compound; case; functional; remark; result
amorphous ternary oxide containing indium and gallium in a mole ratio of 2 to 1; O atom (bonded to 3 In and 1 Ga at 1.93 to 2.26 Å), defect-free, quenched sample 3; r²SCAN; "such values missed their lab check; a learned potential made the glass"; "quadrupole coupling C_Q of ¹⁷O 2.88 MHz; field-gradient asymmetry η 0.63"
amorphous indium gallium zinc oxide with an atomic ratio of In:Ga:Zn = 2:1:3; "O atom (bonded to 2 In, 1 Ga and 1 Zn; 3.97 Å from the defect) at an O vacancy holding two H (charge 0; as two H on metals; the missing O was bonded to 1 Ga and 3 Zn; nearest metals Zn at 1.9 Å, Zn at 2.0 Å, Zn at 2.5 Å, Ga at 3.2 Å and Zn at 3.3 Å)"; LAK on r2SCAN geometries; "such values missed their lab check; a learned potential made the glass"; quadrupole coupling C_Q of ¹⁷O 2.71 MHz
amorphous In-Ga-Zn oxide (In:Ga:Zn = 1:4:1); "O atom (bonded to 1 In and 2 Zn; 3.90 Å from the defect) at an O vacancy holding two H (charge 0; as two H on metals; the missing O was bonded to 2 Ga and 1 Zn; nearest metals Ga at 1.8 Å, Ga at 2.4 Å, Zn at 2.6 Å, Ga at 3.0 Å and Ga at 3.6 Å)"; LAK on r2SCAN geometries; "such values missed their lab check; a learned potential made the glass; includes a lasting rearrangement of the glass"; quadrupole coupling C_Q of ¹⁷O 3.88 MHz
amorphous ternary oxide containing indium and gallium in a mole ratio of 1 to 5; "O atom (bonded to 3 Ga; 2.44 Å from the defect) at interstitial H (charge -1; as a hydroxyl; nearest metals Ga at 2.4 Å, Ga at 2.5 Å, In at 2.6 Å, Ga at 3.0 Å and Ga at 3.1 Å)"; HSE06 on r2SCAN geometries; "such values missed their lab check; a learned potential made the glass; metals trap two of the electrons, and in HSE06 such forms are almost never as stable as charge +1"; quadrupole coupling C_Q of ¹⁷O 6.48 MHz
amorphous Ga-Zn oxide (Ga:Zn = 2:1); "O atom (bonded to 2 Ga and 1 Zn; to 2 Ga without the defect; 3.32 Å from the defect) at an O vacancy holding one H (charge +1; as H on metal; the missing O was bonded to 2 Ga and 1 Zn; nearest metals Ga at 2.1 Å, Zn at 2.4 Å, Ga at 2.5 Å, Ga at 2.6 Å and Zn at 3.2 Å)"; HSE06 on r2SCAN geometries; "such values missed their lab check; a learned potential made the glass"; quadrupole coupling C_Q of ¹⁷O 5.38 MHz
amorphous ternary oxide containing gallium and zinc in a mole ratio of 1 to 1; "O atom (bonded to 2 Ga and 2 Zn; 3.59 Å from the defect) at an O vacancy (charge 0; the missing O was bonded to 1 Ga and 2 Zn; nearest metals Zn at 1.4 Å, Ga at 1.7 Å, Zn at 1.9 Å, Ga at 3.1 Å and Ga at 3.4 Å)"; r²SCAN; "such values missed their lab check; a learned potential made the glass"; "quadrupole coupling C_Q of ¹⁷O 2.45 MHz; field-gradient asymmetry η 0.41"
amorphous indium gallium zinc oxide with an atomic ratio of In:Ga:Zn = 2:1:2; "O atom (bonded to 2 In and 1 Ga; 3.34 Å from the defect) at an O vacancy holding two H (charge 0; as two H on metals; the missing O was bonded to 3 In and 1 Zn; nearest metals In at 2.0 Å, Zn at 2.1 Å, In at 2.2 Å, In at 2.3 Å and Zn at 3.6 Å)"; r²SCAN; "such values missed their lab check; a learned potential made the glass"; "quadrupole coupling C_Q of ¹⁷O 5.20 MHz; field-gradient asymmetry η 0.41"
amorphous ternary oxide containing indium and gallium in a mole ratio of 1 to 2; "O atom (bonded to 2 In and 2 Ga; 3.95 Å from the defect) at an O vacancy (charge +2; the missing O was bonded to 2 In and 2 Ga; nearest metals Ga at 2.3 Å, In at 2.4 Å, Ga at 2.4 Å, In at 2.4 Å and Ga at 3.3 Å)"; r²SCAN; "such values missed their lab check; a learned potential made the glass"; "quadrupole coupling C_Q of ¹⁷O -3.39 MHz; field-gradient asymmetry η 0.55"
amorphous ternary oxide containing gallium and zinc in a mole ratio of 1 to 2; "O atom (bonded to 1 Ga and 3 Zn; 3.35 Å from the defect) at interstitial H (charge -1; as H on metal; nearest metals Zn at 1.6 Å, Zn at 1.7 Å, Zn at 2.0 Å, Zn at 2.7 Å and Zn at 3.4 Å)"; r²SCAN; "such values missed their lab check; a learned potential made the glass; usually not the lowest form at this charge"; "quadrupole coupling C_Q of ¹⁷O 4.08 MHz; field-gradient asymmetry η 0.71"
amorphous ternary oxide containing gallium and zinc in a mole ratio of 5 to 1; "O atom (bonded to 3 Ga; 2.94 Å from the defect) at an O vacancy with one H 2.2 Å away (charge -1; as H on metal; the missing O was bonded to 2 Ga and 1 Zn; the metals nearest to the vacant site are Ga at 1.4 Å, Ga at 1.6 Å, Zn at 2.4 Å, Ga at 2.7 Å and Zn at 3.1 Å)"; HSE06 on r2SCAN geometries; "such values missed their lab check; a learned potential made the glass; metals trap two of the electrons"; quadrupole coupling C_Q of ¹⁷O 5.98 MHz
amorphous ternary oxide containing indium and zinc in a mole ratio of 5 to 1; "O atom (bonded to 4 In; 2.70 Å from the defect) at an O vacancy with one H 3.7 Å away (charge -1; as H on metal; the missing O was bonded to 3 In; the metals nearest to the vacant site are In at 1.9 Å, In at 2.0 Å, In at 2.4 Å, In at 2.7 Å and Zn at 4.0 Å)"; r²SCAN; "such values missed their lab check; a learned potential made the glass; the structure isn't a minimum in HSE06; it may ionize in a larger cell; metals trap two of the electrons, and in HSE06 such forms are almost never as stable as charge +1"; "quadrupole coupling C_Q of ¹⁷O -2.65 MHz; field-gradient asymmetry η 0.69"
amorphous indium gallium zinc oxide with an atomic ratio of In:Ga:Zn = 2:3:1; "O atom (bonded to 2 In, 1 Ga and 1 Zn; 3.85 Å from the defect) at interstitial H (charge -1; as H on metal; nearest metals Zn at 1.7 Å, Ga at 2.0 Å, In at 2.2 Å, In at 2.3 Å and Zn at 2.9 Å)"; HSE06 on r2SCAN geometries; "such values missed their lab check; a learned potential made the glass; usually not the lowest form at this charge; the sign means little, as η is near 1"; quadrupole coupling C_Q of ¹⁷O 2.02 MHz
amorphous ternary oxide containing indium and zinc in a mole ratio of 1 to 1; O atom (bonded to 2 In and 2 Zn at 1.96 to 2.24 Å), defect-free, quenched sample 7; HSE06 on r2SCAN geometries; "such values missed their lab check; a learned potential made the glass"; quadrupole coupling C_Q of ¹⁷O -3.07 MHz
amorphous In-Ga-Zn oxide (In:Ga:Zn = 1:1:2); "O atom (bonded to 4 Zn; 3.96 Å from the defect) at interstitial H (charge -1; as a hydroxyl; nearest metals Zn at 2.4 Å, Zn at 2.5 Å, Zn at 2.5 Å, Ga at 2.5 Å and Zn at 2.9 Å)"; LAK on r2SCAN geometries; "such values missed their lab check; a learned potential made the glass; it may ionize in a larger cell; metals trap two of the electrons, and in HSE06 such forms are almost never as stable as charge +1"; quadrupole coupling C_Q of ¹⁷O -1.93 MHz
amorphous ternary oxide containing indium and zinc in a mole ratio of 1 to 2; O atom (bonded to 1 In and 3 Zn at 1.97 to 2.16 Å) (the higher in coupling of 2 such), defect-free, quenched sample 4; r²SCAN; "such values missed their lab check; a learned potential made the glass"; "quadrupole coupling C_Q of ¹⁷O -2.43 MHz; field-gradient asymmetry η 0.70"
amorphous ternary oxide containing gallium and zinc in a mole ratio of 1 to 5; "O atom (bonded to 1 Ga and 3 Zn; 2.95 Å from the defect) at interstitial H (charge -1; as H on metal; nearest metals Zn at 1.7 Å, Zn at 2.0 Å, Zn at 2.4 Å, Zn at 2.5 Å and Zn at 2.9 Å)"; HSE06 on r2SCAN geometries; "such values missed their lab check; a learned potential made the glass; usually not the lowest form at this charge"; quadrupole coupling C_Q of ¹⁷O -3.03 MHz
amorphous InGaZnO4 cooled from the melt at 3 K/ps; "O atom (bonded to 1 In, 1 Ga and 1 Zn; 2.57 Å from the defect) at an O vacancy (charge 0; the missing O was bonded to 1 In, 1 Ga and 1 Zn; nearest metals Zn at 1.5 Å, In at 1.6 Å, Ga at 2.6 Å, Ga at 3.3 Å and In at 3.7 Å)"; r²SCAN; "such values missed their lab check; a learned potential made the glass"; "quadrupole coupling C_Q of ¹⁷O 3.17 MHz; field-gradient asymmetry η 0.73"
amorphous indium gallium zinc oxide with an atomic ratio of In:Ga:Zn = 3:2:1; "O atom (of a hydroxyl; neighbours Ga at 1.91 Å (which has 4 O), In at 2.34 Å (6 O); H at 0.972 Å; 0.97 Å from the defect) at an O vacancy holding two H (charge +2; as one H on metal and a hydroxyl; the missing O was bonded to 2 In and 1 Ga; nearest metals In at 2.0 Å, In at 2.1 Å, Ga at 2.8 Å, Ga at 3.0 Å and Ga at 3.4 Å)"; r²SCAN; "such values missed their lab check; a learned potential made the glass; the sign means little, as η is near 1"; "quadrupole coupling C_Q of ¹⁷O -5.77 MHz; field-gradient asymmetry η 0.99"
amorphous indium gallium zinc oxide with an atomic ratio of In:Ga:Zn = 3:1:1; "O atom (bonded to 3 In and 1 Ga; 3.73 Å from the defect) at an O vacancy with one H 4.0 Å away (charge -1; as H on metal; the missing O was bonded to 2 In and 2 Zn; the metals nearest to the vacant site are Ga at 1.6 Å, In at 1.6 Å, Zn at 2.1 Å, Ga at 3.2 Å and Zn at 3.4 Å)"; LAK on r2SCAN geometries; "such values missed their lab check; a learned potential made the glass; it may ionize in a larger cell; metals trap two of the electrons, and in HSE06 such forms are almost never as stable as charge +1"; quadrupole coupling C_Q of ¹⁷O 3.15 MHz
a-In2O3; O atom (bonded to 3 In at 2.02 to 2.12 Å) (the higher in coupling of 2 such), defect-free, quenched sample 6; r²SCAN; "such values missed their lab check; a learned potential made the glass"; "quadrupole coupling C_Q of ¹⁷O 6.08 MHz; field-gradient asymmetry η 0.09"
amorphous In-Ga-Zn oxide (In:Ga:Zn = 5:1:6); "O atom (bonded to 3 In and 1 Zn; 3.97 Å from the defect) at interstitial H (charge +1; as a hydroxyl; nearest metals Ga at 2.6 Å, In at 2.7 Å, In at 2.8 Å, In at 2.9 Å and Zn at 3.3 Å)"; LAK on r2SCAN geometries; "such values missed their lab check; a learned potential made the glass"; quadrupole coupling C_Q of ¹⁷O 3.31 MHz
amorphous ternary oxide containing indium and zinc in a mole ratio of 1 to 5; "O atom (bonded to 2 In and 2 Zn; 2.97 Å from the defect) at an O vacancy with one H 2.6 Å away (charge +1; as H on metal; the missing O was bonded to 1 In and 3 Zn; the metals nearest to the vacant site are Zn at 2.4 Å, Zn at 2.6 Å, Zn at 2.7 Å, In at 2.9 Å and Zn at 3.1 Å)"; LAK on r2SCAN geometries; "such values missed their lab check; a learned potential made the glass; includes a lasting rearrangement of the glass"; quadrupole coupling C_Q of ¹⁷O -1.45 MHz
amorphous ternary oxide containing indium and zinc in a mole ratio of 1 to 3; "O atom (bonded to 4 Zn; 1.87 Å from the defect) at an O vacancy (charge +2; the missing O was bonded to 4 Zn; nearest metals Zn at 1.5 Å, Zn at 1.9 Å, Zn at 2.8 Å, Zn at 2.9 Å and Zn at 3.0 Å)"; LAK on r2SCAN geometries; "such values missed their lab check; a learned potential made the glass; includes a lasting rearrangement of the glass"; quadrupole coupling C_Q of ¹⁷O -2.40 MHz
amorphous ternary oxide containing indium and gallium in a mole ratio of 1 to 1; O atom (bonded to 1 In and 2 Ga at 1.85 to 2.19 Å), defect-free, quenched sample 5; r²SCAN; "such values missed their lab check; a learned potential made the glass"; "quadrupole coupling C_Q of ¹⁷O 5.39 MHz; field-gradient asymmetry η 0.29"
amorphous In-Zn oxide (In:Zn = 2:1); "O atom (bonded to 3 In and 1 Zn; 3.29 Å from the defect) at an O vacancy holding one H (charge +1; as H on metal; the missing O was bonded to 4 In; nearest metals In at 1.9 Å, In at 2.4 Å, In at 2.4 Å, In at 2.8 Å and Zn at 3.5 Å)"; HSE06 on r2SCAN geometries; "such values missed their lab check; a learned potential made the glass"; quadrupole coupling C_Q of ¹⁷O 1.81 MHz